- BiSeBr (Pnma, no. 62), evaluated at temperature T = 300 K: r²SCAN+rVV10 3rd-order/2nd-order force ratio in percent for thermal displacements with classical statistics 18, 100 × τ_4ph⁻¹/τ_total⁻¹ for heat-carrying modes 14, wave-like tunneling share of κL in percent 9
- SrZnSnSe4 (Ama2, no. 40): HSE06 hybrid DFT electronic contribution to the dielectric constant 5.91, index of refraction (n) 2.43, optical birefringence 0.289, electronic zero-frequency reflectivity R(0) 0.174, high-frequency polarizability α∞ 29.0 Å³ per formula unit
- Ag2TeSe2S (Cc, no. 9): HSE06 hybrid DFT electronic contribution to the dielectric constant 10.9, index of refraction (n) 3.30, optical birefringence 0.207, electronic zero-frequency reflectivity R(0) 0.286, high-frequency polarizability α∞ 26.0 Å³ per formula unit
- α-Al4SiC4, evaluated at temperature T = 300 K: r2SCAN meta-GGA 3rd-order/2nd-order force ratio in percent for thermal displacements with classical statistics 13, 100 × τ_4ph⁻¹/τ_total⁻¹ for heat-carrying modes 3, wave-like tunneling share of κL in percent 1
- Na3ScBr6 (P-31c): r²SCAN+rVV10 (remark: without LO-TO splitting) highest Γ-point phonon frequency 292 cm-1
- K2AgP (Cmcm), holes: HSE06 with spin–orbit coupling Seebeck coefficient at 900 K and a carrier concentration of 1e+18 cm⁻³ 812 μV/K, Seebeck coefficient at 900 K and a carrier concentration of 1e+19 cm⁻³ 614 μV/K, Seebeck coefficient at 900 K and a carrier concentration of 1e+20 cm⁻³ 417 μV/K, Seebeck coefficient at 900 K and a carrier concentration of 1e+21 cm⁻³ 224 μV/K
- SrAg2SnF8 (P2/m, no. 10): r2SCAN meta-GGA heat capacity per unit mass at constant volume and 298 K 0.460 J/g·K
- Ca4BiPO (I4mm, no. 107): r2SCAN meta-GGA cell volume per atom 24.4 A^3/atom
- CeSiBO5 (P31, no. 144): r²SCAN+U phonon free energy Fph(50 K) 97 meV per atom, phonon free energy Fph(100 K) 96 meV per atom, phonon free energy Fph(200 K) 89 meV per atom, phonon free energy Fph(298 K) 76 meV per atom, phonon free energy Fph(600 K) 8 meV per atom, phonon free energy Fph(1000 K) -132 meV per atom
- RhAsP (P21/c): r2SCAN meta-GGA (remark: without LO-TO splitting) highest Γ-point phonon frequency 457 cm-1
- Sr3MoO6 (R-3, no. 148): r2SCAN meta-GGA one-dimensional rms displacement of Sr atoms at 0 K 0.040 angstrom, one-dimensional rms displacement of Mo atoms at 0 K 0.033 angstrom, one-dimensional rms displacement of O atoms at 0 K 0.058 angstrom
- AgCoRhF6 (P312), at 600 K: r²SCAN+U 3rd-order/2nd-order force ratio in percent for thermal displacements with classical statistics 29, 100 × τ_4ph⁻¹/τ_total⁻¹ for heat-carrying modes 25, wave-like tunneling share of κL in percent 34